Computed values

At the PBEsol+DMFT level, L12 Fe3Ge (+1% uniaxial strain parallel to [001]) shows a largest lasting moment of a d shell in the paramagnet of 1.557 μB, a largest instantaneous moment of a d shell of 2.200 μB and a mass enhancement of the quasiparticles of 3.950.
At the PBEsol+DMFT level, Co4Ni5Pt (Amm2) (+5.4% shear strain between [100] and [001]) shows a largest lasting moment of a d shell in the paramagnet of 1.151 μB, a largest instantaneous moment of a d shell of 1.719 μB and a mass enhancement of the quasiparticles of 2.551.